First-principles data

orthorhombic TiMo<sub>5</sub>PtAl in Pmm2, #25, neutral Ti-on-Al antisite (Ti<sub>Al</sub>), 32-atom cell by PBEsol => density of states within about 0.4 eV of the Fermi level 0.901 states/eV per atom
tetragonal Ti<sub>2</sub>MoBi in P4/mmm, #123 by LAK => density of states within about 0.4 eV of the Fermi level 0.644 states/eV per atom
rhombohedral PdNi<sub>3</sub>Ga<sub>3</sub>Al in R3, #146, neutral Ni-on-Al antisite (Ni<sub>Al</sub>), 32-atom cell by PBEsol => density of states within about 0.4 eV of the Fermi level 0.499 states/eV per atom
rhombohedral InGa<sub>4</sub>PSb<sub>4</sub> in R3m, #160, neutral In-on-Sb antisite (In<sub>Sb</sub>) (site 2 of 4), 30-atom cell by HSE06 => density of states within about 0.4 eV of the Fermi level 0.183 states/eV per atom
CdO in Fm-3m, Na substituting for Cd, 12.5% Na by PBEsol => density of states within about 0.4 eV of the Fermi level 0.546 states/eV per atom
orthorhombic CaCu<sub>2</sub>O<sub>3</sub> in Pmmn, #59, Sc-on-Ca substitution (Sc<sub>Ca</sub>), 1 in 8 by r2SCAN+SOC => density of states within about 0.4 eV of the Fermi level 0.293 states/eV per atom
tetragonal Rh<sub>3</sub>Al in P4/mbm, #127, neutral missing Rh atom (v<sub>Rh</sub>) (13-fold site), 32-atom cell by HSE06 => density of states within about 0.4 eV of the Fermi level 0.562 states/eV per atom
cubic Rh<sub>3</sub>Pt in Pm-3m, #221, neutral missing Rh atom (v<sub>Rh</sub>), 32-atom cell by HSE06 => density of states within about 0.4 eV of the Fermi level 0.990 states/eV per atom
InBi4Te7 in P-3m1, neutral Te vacancy (site 3 of 4), 36-atom cell by rVV10 => density of states within about 0.4 eV of the Fermi level 0.338 states/eV per atom
hexagonal AuCu<sub>6</sub>Sn<sub>5</sub> in P-6m2, #187, Pd-on-Cu substitution (Pd<sub>Cu</sub>) (site 1 of 3), 1 in 18 by PBEsol => density of states within about 0.4 eV of the Fermi level 0.360 states/eV per atom
NbMoN in P3m1, Sn substituting for Nb, 1 in 9 by r2SCAN => density of states within about 0.4 eV of the Fermi level 0.595 states/eV per atom
γ-trititanium pentoxide in C2/c, #15 by r2SCAN+rVV10 => density of states within about 0.4 eV of the Fermi level 0.671 states/eV per atom